crystal; space group; theory; result
Cu4Sr2GeP3; P-4m2; DFT (r2SCAN); "mean Bader basin volume (Sr) 17.0 Å³; mean Bader basin volume (Cu) 13.6 Å³; mean Bader basin volume (Ge) 18.8 Å³; mean Bader basin volume (P) 21.2 Å³"
Y5Ni; C2/m; DFT (r2SCAN); "mean Bader basin volume (Y) 28.1 Å³; mean Bader basin volume (Ni) 32.1 Å³"
Sr2GeO4; Fddd; DFT (r2SCAN); "mean Bader basin volume (Sr) 17.7 Å³; mean Bader basin volume (Ge) 8.3 Å³; mean Bader basin volume (O) 17.1 Å³"
C18H9N5; P-1; r2SCAN+rVV10; "mean Bader basin volume (C) 9.8 Å³; mean Bader basin volume (H) 5.4 Å³; mean Bader basin volume (N) 19.6 Å³"
Ti2GeH; I4/mcm; DFT (r2SCAN); "mean Bader basin volume (Ti) 11.3 Å³; mean Bader basin volume (Ge) 21.2 Å³; mean Bader basin volume (H) 6.1 Å³"
Zr6CI14; Cmce; r2SCAN+rVV10; "mean Bader basin volume (Zr) 14.9 Å³; mean Bader basin volume (C) 16.9 Å³; mean Bader basin volume (I) 42.6 Å³"
KAlP4O12; C2/m; DFT (r2SCAN); "mean Bader basin volume (K) 20.4 Å³; mean Bader basin volume (Al) 3.1 Å³; mean Bader basin volume (P) 2.8 Å³; mean Bader basin volume (O) 16.4 Å³"
sigma-nickel pyrophosphate; -; r2SCAN+U; "mean Bader basin volume (Ni) 9.3 Å³; mean Bader basin volume (P) 2.6 Å³; mean Bader basin volume (O) 12.9 Å³"
Rh4YGe6; I-42m; DFT (r2SCAN); "mean Bader basin volume (Y) 15.4 Å³; mean Bader basin volume (Rh) 18.1 Å³; mean Bader basin volume (Ge) 17.4 Å³"
Sn3Sr4O10; I4/mmm; DFT (r2SCAN); "mean Bader basin volume (Sr) 16.9 Å³; mean Bader basin volume (Sn) 9.2 Å³; mean Bader basin volume (O) 14.2 Å³"
MnAg4Y3S8; C2/m; DFT (r2SCAN); "mean Bader basin volume (Ag) 19.4 Å³; mean Bader basin volume (Y) 14.3 Å³; mean Bader basin volume (Mn) 11.4 Å³; mean Bader basin volume (S) 25.4 Å³"
Cs6YTe4; P63mc; r2SCAN+rVV10; "mean Bader basin volume (Cs) 47.4 Å³; mean Bader basin volume (Y) 18.9 Å³; mean Bader basin volume (Te) 64.1 Å³"
LaPbBr5; P2_1/m; r2SCAN+rVV10; "mean Bader basin volume (Pb) 25.1 Å³; mean Bader basin volume (La) 21.4 Å³; mean Bader basin volume (Br) 36.8 Å³"
Pt3Pd2Ti3; Immm; DFT (r2SCAN); "mean Bader basin volume (Ti) 9.2 Å³; mean Bader basin volume (Pd) 16.3 Å³; mean Bader basin volume (Pt) 20.8 Å³"
SrAgZn2In; Imm2; DFT (r2SCAN); "mean Bader basin volume (Sr) 20.1 Å³; mean Bader basin volume (Ag) 26.5 Å³; mean Bader basin volume (Zn) 20.7 Å³; mean Bader basin volume (In) 25.3 Å³"
Pd9Mg2As; P4/mmm; DFT (r2SCAN); "mean Bader basin volume (Mg) 5.4 Å³; mean Bader basin volume (Pd) 17.3 Å³; mean Bader basin volume (As) 15.1 Å³"